isolated Mo adatom on Ir(111) covered with 0.25 ML of I | transition-state theory on r2SCAN+rVV10 (remark: not checked against measurements; the adatom is metastable, as it's lower once it enters or rearranges the surface; the slab's magnetism may be an artefact; the added element's arrangement is assumed; the prefactor is assumed, and may be tenfold off) | k_hop per path along the easiest direction (T = 25 °C) 380 s⁻¹ | k_hop per path along the easiest direction (T = 100 °C) 54000 s⁻¹ | k_hop per path along the easiest direction (T = 250 °C) 1.7e+07 s⁻¹ | k_hop per path along the easiest direction (T = 400 °C) 4.2e+08 s⁻¹
AlN (wurtzite), Mg content 4.17% and Zr content 4.17% of cation sites, zero stress, one Al44Mg2Zr2N48 special quasirandom structure (SQS), single-domain | r²SCAN (remark: not checked against measurements) | piezoelectric coefficient e33 1.66 C m⁻² | piezoelectric coefficient e31 -0.61 C m⁻² | piezoelectric coefficient e15 -0.31 C m⁻² | clamped-film piezoelectric coefficient e31,f -1.15 C m⁻²
the aqueous cleavage of the Ge-Ge bond of Ge(GeH3)F2-GeH3 (a cluster model of germanium) by F⁻, 3 further explicit waters, etchant at 1 mol/L, associative path | r2SCAN-D4/SMD//B3LYP-D4 (remark: this method missed its lab check) | relative Gibbs energy of TS4 (hydrogen transfer, 25 °C, separated reactants taken as zero) 95.3 kJ/mol | relative free energy of the product complex (PC) at 25 °C, with the sum of the isolated reactants set to zero -11.0 kJ/mol
amorphous SiO2 with 4.1 OH per nm², reaction O-H* + Ru(EtCp)2 → O-Ru(EtCp)* + EtCpH (Ru(EtCp)2 = bis(ethylcyclopentadienyl)ruthenium) at a full inhibitor layer of bis(dimethylamino)dimethylsilane (bound by SiMe2(NMe2)2 + H* → SiC4H12N* + C2H7N; 2.1 per nm²), 1.45 nm² cell, gas at 10 Pa | transition-state theory on rev-vdW-DF2//r2SCAN+rVV10 (remark: not checked against measurements; one patch of a glass that a learned potential made; the slab has a lower form; with estimated vibrations) | Arrhenius Ea of the reaction from the adsorbed state at 250 °C 3.15 eV | log10 of the first-order rate constant for reaction of the adsorbed species, in s⁻¹, at 250 °C -19.3 | common logarithm of the rate coefficient for the reverse process (per second) at 250 °C 7.1 | log10 of the reactive sticking probability at 250 °C -31.4
otherwise H-terminated Si(001)-(2×1), reaction SiH3Cl(g) → SiH3* + Cl* (dissociative adsorption; SiH3 goes to the Ge atom and Cl to the Si atom) at neighbouring atoms of two dimers in one row (bare Si and bare Ge), 2.36 nm² supercell | RPBE//r2SCAN+rVV10 (remark: not checked against measurements) | E_ads before reaction (negative = bound) 0.16 eV | energy of reaction, from isolated reactants to product -1.80 eV
amorphous In-Ga-Zn oxide (In:Ga:Zn = 1:1:2), O atom (bonded to 1 In and 3 Zn; 3.39 Å from the defect) at an O vacancy (charge 0; the missing O was bonded to 1 Ga and 3 Zn; nearest metals Ga at 1.4 Å, Zn at 1.7 Å, Zn at 2.0 Å, Zn at 2.2 Å and In at 2.9 Å) | HSE06 on r2SCAN geometries (remark: such values missed their lab check; a learned potential made the glass) | ¹⁷O quadrupole coupling C_Q (eQV_zz/h) -2.91 MHz
bare amorphous InGaZnO4 substrate, C atom (in C5H5; bonded to H and 2 C, and to In of the surface) of reacted MgCp2 (split into C5H5Mg (on O and Zn) and C5H5 (on In)), adsorbed at an areal density of 0.86/nm² | r2SCAN+rVV10 (remark: one small patch, and a learned potential made the glass; other products may be lower) | C–H bond length 1.08 Å | smallest bond length d(C–C) 1.46 Å | C-C bond length (max) 1.47 Å | distance from adsorbate C to the bonded surface In atom 2.21 Å | height z (z = 0 at the top heavy atom of the adsorbate-free surface) 1.1 Å
CH3CH2CH2(ads) on TiSi(210) (Si-term., b < c < a) | rev-vdW-DF2 (remark: this method missed its lab check) | formation energy referenced to gas-phase CH4 and H2 1.56 eV
aluminium oxide (Al2O3) (R-3c, no. 167), corundum structure, (0001)[2-1-10] shear, all other stress components relaxed | RPBE | true stress in shear at 17.5% strain 14.1 GPa | true stress in shear at 17.9% strain 13.7 GPa | true stress in shear at 18.4% strain 13.3 GPa | true stress in shear at 19.2% strain -0.67 GPa
adsorbed HCN on Si/Ti-terminated Ti5Si3(0001) | r2SCAN+rVV10//rev-vdW-DF2 (remark: the same calculation in rev-vdW-DF2 missed its lab check; run without spin, with rev-vdW-DF2's change with spin added; the program warned about an electronic state) | energy of adsorption (negative = exothermic) -4.42 eV | formation energy E_f with respect to gaseous CH4, NH3 and H2 -0.84 eV
As2Se3 in the amorphous state, reaction As-Se + H2O → As-OH + H-Se of one molecule with one As-Se bond, average of 3 typical bonds | r2SCAN+rVV10 (remark: this method missed its lab check on reaction energies; a learned potential made the glass; at some sites the attacked bond doesn't fully break) | energy of the product minus that of the free molecule plus the empty glass 0.71 eV
amorphous In-Ga-Zn oxide (In:Ga:Zn = 1:3:6), O atom (bonded to 1 In and 3 Zn; 3.28 Å from the defect) at an O vacancy holding one H (charge +1; as H on metal; the missing O was bonded to 2 Ga and 1 Zn; nearest metals Ga at 1.8 Å, Zn at 2.3 Å, Ga at 2.3 Å, Zn at 3.1 Å and Ga at 3.1 Å) | HSE06 on r2SCAN geometries (remark: such values missed their lab check; a learned potential made the glass) | ¹⁷O quadrupole coupling C_Q (eQV_zz/h) 1.97 MHz
thermal ALD of Ru on Ru(0001) from Ru(PhEt)(chd), then NH3, then H2, doses: 10 Pa for 2 s then 100 Pa for 10 s then 100 Pa for 10 s, with 5 s purges, PhEt: ethylbenzene, chd: 1,3-cyclohexadiene | a mean-field microkinetic model on optB88-vdW//rev-vdW-DF2 (worse than guessing on published processes) (remark: this model missed its lab check; the model has no sink for the precursor's carbon, so any that stays limits growth; no growth of Ru, with solid C favoured; that may be false, as this functional puts deposition too far uphill; not yet steady) | net number of Ru atoms deposited per unit area per cycle at 100 °C 0.013 atoms/nm² | net number of Ru atoms deposited per unit area per cycle at 200 °C 0.027 atoms/nm²
B20 cobalt monosilicide (P213, no. 198) | GGA-PBEsol (remark: not checked against measurements) | squared intraband plasma frequency in energy units, ħ²ω_p² 0.711 eV²
gas-phase ion-pair formation e⁻ + Zn(OiPr) → Zn⁺ + OiPr⁻ + e⁻ | B2GP-PLYP-D3(BJ)//ωB97X-D3(BJ) (remark: not checked against measurements) | thermochemical onset at 0 K 8.84 eV
PtTl2 (I4/mcm), r2SCAN structure | r²SCAN | ⟨vF⟩ 8.31 ×10⁵ m/s